Relaxed structures from a DFT study of Ag substituting for Al at the Σ3 (111)[1-10] symmetric tilt grain boundary in CsCl-type RuAl

They can include metastable forms and reference structures, such as a clean host or a free molecule. Learned potentials proposed many of the starting structures, and made any amorphous part.

A periodic cell (AgAl55Ru56), relaxed in r2SCAN with the first 20 atoms held:
112
Lattice="8.4373 0 0 4.2186 7.3069 0 0 0 24.9677" pbc="T T T"
Al 4.219 1.218 0
Al 8.437 1.218 0
Al 6.328 4.871 0
Al 10.547 4.871 0
Ru 2.109 0 1.16
Ru 6.328 0 1.16
Ru 4.219 3.653 1.16
Ru 8.437 3.653 1.16
Al 2.109 2.436 1.958
Al 6.328 2.436 1.958
Al 4.219 6.089 1.958
Al 8.437 6.089 1.958
Al 2.109 2.436 23.01
Al 6.328 2.436 23.01
Al 4.219 6.089 23.01
Al 8.437 6.089 23.01
Ru 2.109 0 23.808
Ru 6.328 0 23.808
Ru 4.219 3.653 23.808
Ru 8.437 3.653 23.808
Ru 4.219 1.217 2.614
Ru 8.437 1.217 2.615
Ru 6.328 4.87 2.615
Ru 10.547 4.871 2.614
Al 4.219 3.652 3.746
Al 8.437 3.652 3.746
Al 6.328 7.305 3.746
Al 10.547 7.305 3.744
Ru 2.11 2.434 4.484
Ru 6.328 2.434 4.487
Ru 4.218 6.088 4.487
Ru 8.438 6.088 4.487
Al 4.218 1.218 5.351
Al 8.438 1.218 5.351
Al 6.328 4.871 5.353
Al 10.547 4.87 5.351
Ru 6.328 0 6.231
Ru 4.222 3.656 6.232
Ru 8.434 3.656 6.232
Ru 6.328 7.303 6.232
Al 2.11 2.437 7.099
Al 6.328 2.437 7.117
Al 4.22 6.091 7.117
Al 8.437 6.091 7.117
Ru 4.223 1.218 7.968
Ru 8.434 1.218 7.968
Ru 6.329 4.873 7.986
Ru 10.547 4.879 7.969
Al 2.11 0.001 8.724
Al 6.328 0.003 8.725
Al 4.221 3.657 8.725
Al 8.437 3.657 8.724
Ru 2.11 2.437 9.758
Ru 6.329 2.431 9.859
Ru 4.214 6.094 9.859
Ru 8.443 6.094 9.858
Al 4.199 1.23 10.508
Al 8.459 1.23 10.508
Al 10.547 4.848 10.508
Al 6.329 4.872 10.537
Ru 6.329 0 11.323
Ru 4.242 3.666 11.313
Ru 8.416 3.666 11.313
Ru 6.329 7.281 11.313
Ag 2.109 2.436 12.484
Al 6.328 2.459 12.483
Al 4.238 6.079 12.484
Al 8.418 6.079 12.484
Ru 6.327 -0.001 13.645
Ru 4.24 3.666 13.655
Ru 8.415 3.666 13.655
Ru 6.328 7.281 13.655
Al 6.327 4.872 14.431
Al 4.198 1.23 14.46
Al 8.457 1.229 14.46
Al 10.546 4.848 14.46
Ru 6.328 2.431 15.109
Ru 4.213 6.093 15.109
Ru 8.442 6.093 15.109
Ru 2.108 2.436 15.21
Al 2.109 0 16.244
Al 6.328 0.002 16.243
Al 4.219 3.657 16.244
Al 8.436 3.657 16.244
Ru 4.222 1.218 16.999
Ru 8.433 1.218 16.999
Ru 6.327 4.873 16.982
Ru 10.546 4.878 16.999
Al 2.109 2.437 17.869
Al 6.328 2.437 17.851
Al 4.219 6.09 17.851
Al 8.437 6.09 17.851
Ru 6.328 0 18.737
Ru 4.222 3.655 18.736
Ru 8.434 3.655 18.736
Ru 6.328 7.303 18.736
Al 4.217 1.218 19.617
Al 8.438 1.217 19.617
Al 6.328 4.871 19.614
Al 10.546 4.869 19.617
Ru 2.109 2.434 20.484
Ru 6.328 2.434 20.481
Ru 4.218 6.088 20.481
Ru 8.438 6.088 20.481
Al 4.219 3.652 21.222
Al 8.437 3.652 21.222
Al 6.328 7.305 21.222
Al 10.546 7.305 21.224
Ru 4.219 1.217 22.353
Ru 8.437 1.217 22.353
Ru 6.328 4.87 22.353
Ru 10.546 4.871 22.354

A periodic cell (AgAl55Ru56), relaxed in r2SCAN with the first 20 atoms held:
112
Lattice="8.4373 0 0 4.2186 7.3069 0 0 0 24.9677" pbc="T T T"
Al 4.219 1.218 0
Al 8.437 1.218 0
Al 6.328 4.871 0
Al 10.547 4.871 0
Ru 2.109 0 1.16
Ru 6.328 0 1.16
Ru 4.219 3.653 1.16
Ru 8.437 3.653 1.16
Al 2.109 2.436 1.958
Al 6.328 2.436 1.958
Al 4.219 6.089 1.958
Al 8.437 6.089 1.958
Al 2.109 2.436 23.01
Al 6.328 2.436 23.01
Al 4.219 6.089 23.01
Al 8.437 6.089 23.01
Ru 2.109 0 23.808
Ru 6.328 0 23.808
Ru 4.219 3.653 23.808
Ru 8.437 3.653 23.808
Ru 4.219 1.217 2.618
Ru 8.437 1.216 2.617
Ru 6.327 4.871 2.617
Ru 10.547 4.871 2.617
Al 4.219 3.65 3.749
Al 8.438 3.652 3.749
Al 6.33 7.306 3.749
Al 10.545 7.306 3.749
Ru 2.111 2.433 4.491
Ru 6.328 2.433 4.491
Ru 4.219 6.087 4.491
Ru 8.438 6.088 4.491
Al 4.219 1.217 5.376
Al 8.438 1.216 5.36
Al 6.328 4.87 5.359
Al 10.547 4.87 5.359
Ru 4.219 3.655 6.238
Ru 8.438 3.653 6.237
Ru 6.327 7.306 6.238
Ru 10.548 7.305 6.238
Al 2.115 2.433 7.119
Al 6.323 2.433 7.119
Al 4.219 6.09 7.122
Al 8.438 6.095 7.119
Ru 4.219 1.218 8.002
Ru 8.438 1.226 7.985
Ru 6.333 4.869 7.984
Ru 10.542 4.869 7.984
Al 2.112 0.003 8.729
Al 6.326 0.003 8.729
Al 4.219 3.651 8.73
Al 8.437 3.655 8.74
Ru 2.106 2.437 9.838
Ru 6.331 2.437 9.839
Ru 8.438 6.086 9.838
Ru 4.22 6.089 9.873
Al 8.438 1.245 10.514
Al 6.355 4.856 10.513
Al 10.522 4.856 10.513
Ag 4.219 1.218 10.858
Ru 8.438 3.651 11.332
Ru 4.22 3.753 11.327
Ru 6.243 7.255 11.326
Ru 10.633 7.256 11.327
Al 2.108 2.437 12.466
Al 6.33 2.438 12.466
Al 4.218 6.09 12.517
Al 8.437 6.086 12.465
Ru 4.218 3.66 13.646
Ru 6.32 7.302 13.646
Ru 10.552 7.302 13.646
Ru 8.436 3.653 13.651
Al 4.218 1.217 14.434
Al 8.436 1.218 14.445
Al 6.327 4.871 14.445
Al 10.546 4.871 14.445
Ru 2.109 2.437 15.096
Ru 6.326 2.437 15.096
Ru 4.218 6.091 15.113
Ru 8.436 6.09 15.096
Al 2.111 0.003 16.237
Al 6.326 0.003 16.237
Al 4.218 3.654 16.237
Al 8.437 3.656 16.241
Ru 4.218 1.22 16.974
Ru 8.437 1.22 16.976
Ru 6.327 4.873 16.977
Ru 10.546 4.873 16.977
Al 2.108 2.437 17.846
Al 6.328 2.437 17.846
Al 4.218 6.09 17.85
Al 8.437 6.09 17.846
Ru 2.11 0 18.727
Ru 6.327 0 18.727
Ru 4.218 3.653 18.727
Ru 8.437 3.654 18.728
Al 4.218 1.217 19.607
Al 8.437 1.217 19.607
Al 6.327 4.871 19.608
Al 10.546 4.871 19.608
Ru 2.109 2.434 20.478
Ru 6.328 2.434 20.478
Ru 4.218 6.088 20.479
Ru 8.437 6.088 20.478
Al 4.218 3.652 21.217
Al 8.437 3.652 21.218
Al 6.328 7.305 21.217
Al 10.546 7.306 21.217
Ru 4.218 1.217 22.354
Ru 8.437 1.217 22.353
Ru 6.328 4.87 22.353
Ru 10.546 4.87 22.354

A slab (AgAl55Ru56, net moment 9 μB), relaxed in r2SCAN with the first 20 atoms held:
112
Lattice="8.4373 0 0 4.2186 7.3069 0 0 0 36.33" pbc="T T F"
Al 2.105 2.441 15.773
Al 6.323 2.441 15.773
Al 4.214 6.095 15.773
Al 8.433 6.095 15.773
Ru 2.105 0.006 16.574
Ru 6.323 0.006 16.574
Ru 4.214 3.659 16.574
Ru 8.433 3.659 16.574
Al 4.214 1.224 17.731
Al 8.433 1.224 17.731
Al 6.323 4.877 17.731
Al 10.542 4.877 17.731
Ru 2.105 0.006 18.892
Ru 6.323 0.006 18.892
Ru 4.214 3.659 18.892
Ru 8.433 3.659 18.892
Al 2.105 2.441 19.678
Al 6.323 2.441 19.678
Al 4.214 6.095 19.678
Al 8.433 6.095 19.678
Ru 4.048 3.62 6.49
Ru 8.267 3.62 6.49
Ru 6.49 7.274 6.49
Ru 10.708 7.274 6.49
Al 4.371 1.215 7.216
Al 8.589 1.215 7.216
Al 6.167 4.869 7.216
Al 10.385 4.869 7.216
Ru 2.21 2.452 7.919
Ru 6.428 2.453 7.919
Ru 4.109 6.106 7.919
Ru 8.328 6.106 7.918
Al 2.059 0.011 8.976
Al 6.278 0.011 8.976
Al 4.26 3.664 8.976
Al 8.478 3.664 8.976
Ru 4.206 1.226 9.763
Ru 8.425 1.226 9.763
Ru 6.331 4.88 9.763
Ru 10.55 4.88 9.763
Al 2.102 2.443 10.619
Al 6.321 2.443 10.619
Al 4.217 6.097 10.619
Al 8.435 6.096 10.619
Ru 2.104 0.005 11.483
Ru 6.322 0.005 11.483
Ru 4.215 3.659 11.483
Ru 8.434 3.659 11.483
Al 4.215 1.224 12.383
Al 8.434 1.224 12.383
Al 6.322 4.877 12.383
Al 10.541 4.877 12.383
Ru 2.107 2.442 13.242
Ru 6.325 2.442 13.242
Ru 4.212 6.095 13.242
Ru 8.431 6.095 13.242
Al 2.103 0.006 13.98
Al 6.322 0.006 13.98
Al 4.216 3.659 13.98
Al 8.434 3.659 13.98
Ru 4.213 1.224 15.11
Ru 8.432 1.224 15.11
Ru 6.324 4.877 15.11
Ru 10.543 4.877 15.11
Ru 4.213 1.225 20.356
Ru 8.434 1.225 20.356
Ru 6.323 4.878 20.351
Ru 10.542 4.877 20.356
Al 2.105 0.008 21.482
Al 6.323 0.006 21.485
Al 4.212 3.658 21.482
Al 8.435 3.658 21.482
Ru 2.105 2.442 22.226
Ru 6.323 2.442 22.212
Ru 4.214 6.095 22.212
Ru 8.432 6.095 22.212
Al 4.216 1.223 23.079
Al 8.431 1.223 23.079
Al 6.323 4.878 23.064
Al 10.542 4.879 23.079
Ru 2.105 0.01 23.98
Ru 6.323 0.006 23.985
Ru 4.211 3.658 23.979
Ru 8.436 3.658 23.979
Al 6.323 2.437 24.802
Al 4.21 6.098 24.802
Al 8.436 6.098 24.802
Al 2.105 2.442 24.867
Ru 4.21 1.225 25.692
Ru 8.437 1.225 25.692
Ru 6.323 4.877 25.669
Ru 10.542 4.874 25.692
Al 2.105 0.018 26.552
Al 6.323 0.007 26.574
Al 4.203 3.653 26.551
Al 8.444 3.653 26.551
Ru 6.323 2.456 27.37
Ru 4.226 6.087 27.37
Ru 8.421 6.087 27.37
Ru 2.105 2.441 27.542
Al 4.24 1.208 28.241
Al 8.406 1.208 28.241
Al 6.323 4.878 28.249
Al 10.542 4.907 28.242
Ru 2.105 0 29.114
Ru 4.22 3.661 29.113
Ru 8.427 3.661 29.113
Ru 6.323 0.007 29.192
Al 6.323 2.475 29.824
Al 4.244 6.075 29.823
Al 8.403 6.075 29.823
Ag 2.105 2.442 30.366

A slab (AgAl55Ru56, net moment 8.1 μB), relaxed in r2SCAN with the first 20 atoms held:
112
Lattice="8.4373 0 0 4.2186 7.3069 0 0 0 36.33" pbc="T T F"
Al 2.105 2.441 15.773
Al 6.323 2.441 15.773
Al 4.214 6.095 15.773
Al 8.433 6.095 15.773
Ru 2.105 0.006 16.574
Ru 6.323 0.006 16.574
Ru 4.214 3.659 16.574
Ru 8.433 3.659 16.574
Al 4.214 1.224 17.731
Al 8.433 1.224 17.731
Al 6.323 4.877 17.731
Al 10.542 4.877 17.731
Ru 2.105 0.006 18.892
Ru 6.323 0.006 18.892
Ru 4.214 3.659 18.892
Ru 8.433 3.659 18.892
Al 2.105 2.441 19.678
Al 6.323 2.441 19.678
Al 4.214 6.095 19.678
Al 8.433 6.095 19.678
Ag 2.101 2.437 5.221
Ru 6.331 0.003 6.54
Ru 8.358 3.569 6.485
Ru 4.167 3.762 6.485
Ru 6.439 7.293 6.487
Al 8.526 1.156 7.201
Al 4.234 1.332 7.2
Al 10.433 4.833 7.201
Al 6.318 4.874 7.221
Ru 6.394 2.42 7.896
Ru 4.158 6.047 7.893
Ru 8.412 6.164 7.896
Ru 2.108 2.442 7.994
Al 2.073 0.006 8.972
Al 6.321 0.007 9.001
Al 4.232 3.635 8.971
Al 8.447 3.687 8.971
Ru 4.21 1.22 9.763
Ru 8.429 1.23 9.763
Ru 6.323 4.878 9.755
Ru 10.548 4.877 9.763
Al 2.104 2.442 10.636
Al 6.321 2.442 10.613
Al 4.215 6.097 10.611
Al 8.433 6.093 10.612
Ru 2.103 0 11.482
Ru 6.323 0.005 11.489
Ru 4.219 3.661 11.482
Ru 8.428 3.663 11.482
Al 4.212 1.225 12.382
Al 8.434 1.225 12.382
Al 6.323 4.877 12.384
Al 10.542 4.875 12.382
Ru 2.105 2.442 13.242
Ru 6.324 2.441 13.24
Ru 4.213 6.095 13.24
Ru 8.432 6.097 13.24
Al 2.104 0.005 13.979
Al 6.323 0.006 13.983
Al 4.215 3.659 13.979
Al 8.432 3.661 13.979
Ru 4.213 1.224 15.11
Ru 8.433 1.225 15.11
Ru 6.324 4.878 15.111
Ru 10.543 4.877 15.111
Ru 6.324 4.878 20.349
Ru 4.212 1.226 20.358
Ru 8.435 1.226 20.358
Ru 10.542 4.875 20.358
Al 2.105 0.009 21.484
Al 6.323 0.006 21.479
Al 4.211 3.658 21.485
Al 8.436 3.658 21.485
Ru 2.105 2.442 22.23
Ru 6.323 2.442 22.211
Ru 4.214 6.095 22.211
Ru 8.433 6.095 22.211
Al 4.215 1.224 23.078
Al 8.431 1.224 23.078
Al 6.323 4.878 23.051
Al 10.542 4.878 23.078
Ru 2.105 0.01 23.986
Ru 6.323 0.006 23.976
Ru 4.211 3.658 23.986
Ru 8.436 3.658 23.986
Al 6.323 2.431 24.8
Al 4.205 6.101 24.799
Al 8.442 6.101 24.799
Al 2.105 2.442 24.885
Ru 6.323 4.878 25.647
Ru 4.21 1.226 25.69
Ru 8.437 1.226 25.69
Ru 10.542 4.873 25.69
Al 2.105 0.024 26.565
Al 6.323 0.007 26.558
Al 4.199 3.651 26.565
Al 8.448 3.651 26.565
Ru 6.323 2.454 27.362
Ru 4.224 6.089 27.361
Ru 8.423 6.089 27.361
Ru 2.105 2.441 27.569
Al 4.226 1.218 28.242
Al 8.421 1.218 28.242
Al 6.323 4.878 28.202
Al 10.542 4.89 28.243
Ru 4.256 3.683 29.123
Ru 8.39 3.683 29.123
Ru 6.323 7.267 29.122
Ru 6.323 0.006 29.158
Al 6.323 2.423 29.82
Al 4.199 6.103 29.819
Al 8.447 6.103 29.819

A slab (AgAl55Ru56, net moment 10.5 μB), relaxed in r2SCAN with the first 20 atoms held:
112
Lattice="8.4373 0 0 4.2186 7.3069 0 0 0 36.33" pbc="T T F"
Al 2.105 2.441 15.773
Al 6.323 2.441 15.773
Al 4.214 6.095 15.773
Al 8.433 6.095 15.773
Ru 2.105 0.006 16.574
Ru 6.323 0.006 16.574
Ru 4.214 3.659 16.574
Ru 8.433 3.659 16.574
Al 4.214 1.224 17.731
Al 8.433 1.224 17.731
Al 6.323 4.877 17.731
Al 10.542 4.877 17.731
Ru 2.105 0.006 18.892
Ru 6.323 0.006 18.892
Ru 4.214 3.659 18.892
Ru 8.433 3.659 18.892
Al 2.105 2.441 19.678
Al 6.323 2.441 19.678
Al 4.214 6.095 19.678
Al 8.433 6.095 19.678
Ag 4.217 1.224 4.878
Ru 2.464 0.213 6.63
Ru 5.969 0.212 6.629
Ru 4.215 3.248 6.63
Ru 8.435 3.659 6.589
Al 8.434 1.119 7.171
Al 6.234 4.929 7.173
Al 10.635 4.93 7.173
Ru 2.139 2.423 7.876
Ru 6.29 2.421 7.875
Ru 4.216 6.096 7.927
Ru 8.434 6.135 7.876
Al 4.215 3.722 9.029
Al 8.434 3.662 9.002
Al 6.272 7.284 9.03
Al 10.597 7.283 9.03
Ru 4.216 1.225 9.642
Ru 8.434 1.245 9.76
Ru 6.341 4.869 9.761
Ru 10.526 4.868 9.761
Al 2.124 2.432 10.619
Al 6.307 2.432 10.62
Al 4.215 6.096 10.608
Al 8.434 6.116 10.62
Ru 2.108 0.008 11.497
Ru 6.322 0.008 11.497
Ru 4.215 3.657 11.497
Ru 8.434 3.66 11.487
Al 4.215 1.225 12.331
Al 8.433 1.228 12.382
Al 6.327 4.876 12.383
Al 10.54 4.876 12.383
Ru 2.112 2.438 13.239
Ru 6.317 2.439 13.239
Ru 4.215 6.096 13.234
Ru 8.433 6.103 13.239
Al 2.104 0.006 13.987
Al 6.325 0.006 13.987
Al 4.215 3.661 13.987
Al 8.433 3.66 13.979
Ru 4.214 1.224 15.11
Ru 8.433 1.226 15.112
Ru 6.325 4.877 15.112
Ru 10.541 4.877 15.112
Ru 4.214 1.224 20.355
Ru 8.433 1.224 20.354
Ru 6.324 4.877 20.354
Ru 10.542 4.877 20.354
Al 2.105 0.005 21.483
Al 6.323 0.005 21.483
Al 4.214 3.659 21.483
Al 8.433 3.659 21.484
Ru 2.105 2.441 22.214
Ru 6.323 2.441 22.214
Ru 4.214 6.095 22.214
Ru 8.433 6.095 22.214
Al 4.214 1.224 23.08
Al 8.433 1.223 23.08
Al 6.323 4.877 23.08
Al 10.542 4.877 23.08
Ru 2.105 0.006 23.98
Ru 6.323 0.006 23.98
Ru 4.214 3.659 23.98
Ru 8.433 3.659 23.98
Al 2.105 2.441 24.809
Al 6.323 2.441 24.809
Al 4.214 6.094 24.809
Al 8.433 6.094 24.809
Ru 4.214 1.222 25.696
Ru 8.433 1.222 25.695
Ru 6.323 4.876 25.695
Ru 10.542 4.876 25.696
Al 2.105 0.004 26.571
Al 6.323 0.004 26.571
Al 4.214 3.658 26.571
Al 8.433 3.658 26.571
Ru 2.105 2.439 27.387
Ru 6.323 2.439 27.387
Ru 4.214 6.093 27.386
Ru 8.433 6.093 27.387
Al 4.214 1.222 28.25
Al 8.433 1.222 28.25
Al 6.323 4.875 28.25
Al 10.542 4.875 28.25
Ru 2.105 0.004 29.177
Ru 6.323 0.004 29.177
Ru 4.214 3.658 29.177
Ru 8.433 3.657 29.177
Al 2.105 2.438 29.837
Al 6.323 2.438 29.837
Al 4.214 6.091 29.837
Al 8.433 6.092 29.837
